Task: estimate the r²SCAN result for orthorhombic Ba$_6$Au$_5$ (space group Immm, No. 71).
Answer: formation enthalpy -0.7 eV/atom

Task: estimate the HSE result for CdO (space group P63mc).
Answer: calculated minimum direct band gap 1.04 eV, calculated band gap including spin-orbit coupling 1.02 eV and calculated direct band gap with SOC 1.02 eV
As measured, CdO (Fm-3m) has a smallest direct gap of 2.3 eV (approximate) and an optical gap of 2.3 eV.

Task: estimate the r2SCAN+U result for orthorhombic Ca$_8$Mn$_5$Ti$_3$O$_{23}$ (space group Pmm2, No. 25).
Answer: average Bader charge of Ca 1.62 e, average Bader charge of Mn 1.95 e, average Bader charge of Ti 2.32 e and average Bader charge of O -1.29 e

Task: estimate the r²SCAN result for Mg2SnTa2O8 (space group C2/c).
Answer: electron density-of-states effective mass 11 mₑ, N$_c$ at 300 K 9.6e+20 cm^-3, energy difference between the first and second conduction bands 0.00 eV, effective mass of holes 6.1 mₑ, hole DOS effective mass 7.5 mₑ and valence-band effective DOS at 300 K 5.2e+20 cm^-3

Q: What does r²SCAN give for monoclinic YAg$_2$F$_6$ (space group C2/m, No. 12)?
A: The average Bader volume of Ag is 19.6 Å³, the average Bader volume of Y is 12.2 Å³ and the average Bader volume of F is 14.6 Å³.

Q: What does r2SCAN+rVV10 give for orthorhombic Na$_2$CaMgBi$_2$ (space group Pmc2$_1$, No. 26)?
A: The E_above_hull is 0.0 meV per atom, the cohesive energy E$_c$ is 2.60 eV/atom, the volumetric mass density is 5.03 g cm⁻³ and the E$_{form}$ (SOC) is -0.683 eV/atom.

Q: What does r²SCAN give for tetragonal Ba$_4$PtGa$_4$ (space group P4$_2$/nmc, No. 137)?
A: The magnetic moment per atom is 0.0 μB per atom.

Task: estimate the r²SCAN result for Cu6GeMoS8 (space group F-43m).
Answer: m$_e$* 0.95 mₑ